{"formula": "PtAl4Ge", "sg": "P4/mmm", "xc": "BEEF-vdW", "formation energy [eV/atom]": -0.39}
{"formula": "GeCu2O4", "sg": "C2/c", "case": "biaxially strained by -1.5% in the (110) plane", "xc": "HSE", "calculated energy gap [eV]": 3.16}
{"formula": "In7GaTe3Se5", "sg": "P3m1", "case": "+3% biaxial strain in the (0001) plane, other dimensions held", "xc": "HSE06+D3", "calculated E_g (direct) [eV]": 0.392, "elastic strain energy [meV atom⁻¹]": 13.30, "mean biaxial stress (tension positive) [GPa]": 2.118}
{"formula": "MnFe4Co4Ni", "sg": "P4mm", "case": "-3% uniaxial strain along [110]", "xc": "GGA-PBEsol", "atomic volume [Å3/atom]": 10.5}
{"formula": "La4FeCuCo2Ge8", "sg": "Cm", "case": "-3% biaxial strain in the (001) plane", "xc": "GGA-PBEsol", "calculated energy gap [eV]": 0.00}
{"formula": "NbWMo", "sg": "C2/m", "xc": "r²SCAN", "atomic volume [Å3/atom]": 16.4}
{"formula": "Sb6TeO12", "sg": "R-3", "xc": "GGA-PBEsol", "atomic volume [Å3/atom]": 15.7}
{"formula": "Pb2HgZnSe4", "sg": "Pm", "xc": "r²SCAN", "atomic volume [Å3/atom]": 31.8}
{"formula": "Mg2Zn3SeSTe3", "sg": "C2221", "xc": "r2SCAN+D4", "m_e* [m₀]": 0.18}
{"formula": "MnPt4Cd3", "sg": "Pmmm", "case": "lattice fixed to that of MnPt4Zn3", "xc": "LDA", "magnetic moment per atom [μ_B/atom]": 0.55}
{"formula": "Cs4CdZnGe2", "sg": "C2/m", "xc": "HSE", "calculated E_g (direct) [eV]": 0.824}
{"formula": "Ag5Sn2", "sg": "P4/mmm", "xc": "HSE", "lowest optical phonon frequency at Γ (imaginary shown as negative) [cm^-1]": 61.27}